crystal	space group	case	functional	remark	lowest plasmon energy (best-conducting or mean polarization) [eV]
PtTe5	P-3m1	-	r2SCAN+rVV10, for the best-conducting or the mean polarisation	above a zero of ε1 at 0.19 eV that is too damped to count	17.90
tetragonal Mg₄NbRh₅	P4/m	-	r2SCAN, for the best-conducting or the mean polarisation	above a zero of ε1 at 1.65 eV that is too damped to count	15.34
MgPdSn	F-43m	wavelength: 633, thickness: 10	PBEsol, for the best-conducting or the mean polarisation	-	2.52
hexagonal Ti₃Se₄	P6₃/m	-	r2SCAN+D4, for the best-conducting or the mean polarisation	above a zero of ε1 at 0.30 eV that is too damped to count	7.60
cubic NaHg	Pm3̄m	-	r2SCAN+rVV10, for the best-conducting or the mean polarisation	-	2.68
Ca2Y4Te5Cl2	R-3m	-	r2SCAN+rVV10, for the best-conducting or the mean polarisation	-	1.88
tetragonal Li₂MgGa	P4/nmm	-	r2SCAN, for the best-conducting or the mean polarisation	-	1.77
monoclinic ZrTe₂S	P2₁/m	-	r2SCAN+D4, for the best-conducting or the mean polarisation	-	0.63
Ga3Bi	Pbcm	-	r2SCAN+rVV10, for the best-conducting or the mean polarisation	-	13.81
rhombohedral Sc₂Ta₂C₃N	R3̄m	-	r2SCAN, for the best-conducting or the mean polarisation	above a zero of ε1 at 1.68 eV that is too damped to count	17.24
monoclinic ordered CuSe₀.₅S₁.₅	P2₁	-	r2SCAN+rVV10, for the best-conducting or the mean polarisation	-	1.81
rhombohedral MgSc₃CrZr₃N₈	R3̄m	wavelength: 633, thickness: 10	r2SCAN, for the best-conducting or the mean polarisation	-	1.73
rhombohedral Mg₄Hf₃Zr₉C₃N₁₃	R3m	-	r2SCAN, for the best-conducting or the mean polarisation	above a zero of ε1 at 1.96 eV that is too damped to count	14.71
rhombohedral Ba₂Sr₂Bi₃SnO₁₂	R3̄	-	r2SCAN+rVV10, for the best-conducting or the mean polarisation	-	0.83
monoclinic Cs₂K₅GaAs₂	C2/m	wavelength: 555, thickness: 200	r2SCAN, for the best-conducting or the mean polarisation	-	1.53
tetragonal Ca₂LaY₅Te₈	P4/mmm	-	r2SCAN+rVV10, for the best-conducting or the mean polarisation	above a zero of ε1 at 1.97 eV that is too damped to count	15.44
monoclinic Na₂Li₂NbO₄	P2/c	-	r2SCAN, for the best-conducting or the mean polarisation	-	1.89
tetragonal BaBi₂	I4/mmm	-	r2SCAN, for the best-conducting or the mean polarisation	above a zero of ε1 at 4.68 eV that is too damped to count	10.54
tetragonal PtAuGa₄	P4/mmm	-	r2SCAN, for the best-conducting or the mean polarisation	above a zero of ε1 at 2.62 eV that is too damped to count	14.90
rhombohedral Mg₃Hf₅N₈	R3̄m	-	r2SCAN, for the best-conducting or the mean polarisation	-	1.94
orthorhombic Tm₂HfN₃	Immm	-	r2SCAN, for the best-conducting or the mean polarisation	-	2.19
Ho8Bi3O8Te	P-3m1	-	r2SCAN, for the best-conducting or the mean polarisation	above a zero of ε1 at 1.28 eV that is too damped to count	14.72
hexagonal Na₂Zn₉Al₈	P6₃/mmc	-	r2SCAN, for the best-conducting or the mean polarisation	-	13.99
orthorhombic Li₆Cu₂ZnGe₃	Imm2	-	r2SCAN+rVV10, for the best-conducting or the mean polarisation	-	2.02
tetragonal LiCaO	P4₂/mmc	-	r2SCAN, for the best-conducting or the mean polarisation	-	1.02
CaCu4As2	R-3m	-	r2SCAN, for the best-conducting or the mean polarisation	above a zero of ε1 at 0.86 eV that is too damped to count	15.07
rhombohedral Sr₇LaTa₆V₂O₂₄	R3	-	r2SCAN, for the best-conducting or the mean polarisation	above a zero of ε1 at 1.00 eV that is too damped to count	14.02
PtCu3Ga4Al4	P-43m	-	r2SCAN, for the best-conducting or the mean polarisation	above a zero of ε1 at 2.25 eV that is too damped to count	16.19
La4Ta4W5O27	P-3c1	wavelength: 633, thickness: 10	r2SCAN, for the best-conducting or the mean polarisation	-	2.19
tetragonal MgZr₂N₃	I4₁/amd	-	r2SCAN, for the best-conducting or the mean polarisation	-	1.88
Sm6Bi2O7	P-4m2	-	r2SCAN, for the best-conducting or the mean polarisation	-	2.02
Cu12ZnAl2GeS16	I-42m	-	r2SCAN, for the best-conducting or the mean polarisation	-	1.91